DFT results

- platinous iodide (R-3), temperature: 600, bands: hse06, doping: 21: Boltzmann transport with scattering in proportion to the density of states (r²SCAN's bands fitted to HSE06's, with spin-orbit coupling) Seebeck coefficient with 10²¹ electrons per cm³ at 600 K, with scattering in proportion to the density of states 15 μV/K, Seebeck coefficient with 10²¹ holes per cm³ at 600 K, with scattering in proportion to the density of states 181 μV/K
- Cs2NiTe2 (Pnnm): Boltzmann transport with scattering in proportion to the density of states (r²SCAN's bands fitted to HSE06's, with spin-orbit coupling) Seebeck coefficient with 10²¹ electrons per cm³ at 600 K, with scattering in proportion to the density of states -145 μV/K, Seebeck coefficient with 10²¹ holes per cm³ at 600 K, with scattering in proportion to the density of states 29 μV/K
- Zn2TiGeN4 (I-4), temperature: 600, bands: hse06, doping: 21: Boltzmann transport with scattering in proportion to the density of states (r²SCAN's bands fitted to HSE06's, with spin-orbit coupling) Seebeck coefficient with 10²¹ electrons per cm³ at 600 K, with scattering in proportion to the density of states -44 μV/K, Seebeck coefficient with 10²¹ holes per cm³ at 600 K, with scattering in proportion to the density of states 159 μV/K
- KCuO (Cmcm), temperature: 600, bands: hse06, doping: 21: Boltzmann transport with scattering in proportion to the density of states (r²SCAN's bands fitted to HSE06's, with spin-orbit coupling) Seebeck coefficient with 10²¹ electrons per cm³ at 600 K, with scattering in proportion to the density of states -100 μV/K, Seebeck coefficient with 10²¹ holes per cm³ at 600 K, with scattering in proportion to the density of states 183 μV/K
- dimorphite (tetraarsenic trisulfide), temperature: 600, bands: hse06, doping: 21: Boltzmann transport with scattering in proportion to the density of states (r²SCAN's bands fitted to HSE06's, with spin-orbit coupling) Seebeck coefficient with 10²¹ electrons per cm³ at 600 K, with scattering in proportion to the density of states -44 μV/K, Seebeck coefficient with 10²¹ holes per cm³ at 600 K, with scattering in proportion to the density of states 76 μV/K
- full-Heusler Fe2TiSi, temperature: 600, doping: 21: scattering in proportion to the density of states in r²SCAN with spin-orbit coupling Seebeck coefficient with 10²¹ electrons per cm³ at 600 K, with scattering in proportion to the density of states -211 μV/K, Seebeck coefficient with 10²¹ holes per cm³ at 600 K, with scattering in proportion to the density of states 16 μV/K
- copper sesquioxide (Fdd2), temperature: 600, bands: hse06, doping: 21: Boltzmann transport with scattering in proportion to the density of states (r²SCAN's bands fitted to HSE06's, with spin-orbit coupling) Seebeck coefficient with 10²¹ electrons per cm³ at 600 K, with scattering in proportion to the density of states -75 μV/K, Seebeck coefficient with 10²¹ holes per cm³ at 600 K, with scattering in proportion to the density of states 213 μV/K
- AgCu3O2 (I4132), temperature: 600, bands: hse06, doping: 21: Boltzmann transport with scattering in proportion to the density of states (r²SCAN's bands fitted to HSE06's, with spin-orbit coupling) Seebeck coefficient with 10²¹ electrons per cm³ at 600 K, with scattering in proportion to the density of states -30 μV/K, Seebeck coefficient with 10²¹ holes per cm³ at 600 K, with scattering in proportion to the density of states 34 μV/K
- cubic trilithium antimonide, temperature: 600, bands: hse06, doping: 21: Boltzmann transport with scattering in proportion to the density of states (r²SCAN's bands fitted to HSE06's, with spin-orbit coupling) Seebeck coefficient with 10²¹ electrons per cm³ at 600 K, with scattering in proportion to the density of states -25 μV/K, Seebeck coefficient with 10²¹ holes per cm³ at 600 K, with scattering in proportion to the density of states 44 μV/K
- ZnNiO3 (R-3), temperature: 600, bands: hse06, doping: 21: Boltzmann transport with scattering in proportion to the density of states (r²SCAN's bands fitted to HSE06's, with spin-orbit coupling) Seebeck coefficient with 10²¹ electrons per cm³ at 600 K, with scattering in proportion to the density of states -179 μV/K, Seebeck coefficient with 10²¹ holes per cm³ at 600 K, with scattering in proportion to the density of states 269 μV/K